Computed values

| Formula | Case | Functional | Remark | Hf 4f7/2 binding energy (referenced to the vacuum level of the adsorbate-free surface, calibrated to one measured line) [eV] |
|---|---|---|---|---|
| (001) facet of monoclinic-phase HfO2, fluorinated to 7.6 bridging F per nm² | surface Hf atom (bonded to 4 O and 2 F, and to F of the adsorbate; 1.0 Å below the adsorbate-free surface's top heavy atom) beside intact adsorbed MoF6, surface coverage 0.95 nm⁻² | r2SCAN ΔSCF on r2SCAN+rVV10 geometries | its lab check passed, but had no case like this; one of several forms of this termination; the surface is metastable, as it has a lower form; partly dissociated, with a bond stretched by over 18%; its calibration, in a metal, may not carry over; at best metastable, as a reacted form is lower; less sure for a transition metal in a compound | 23.49 |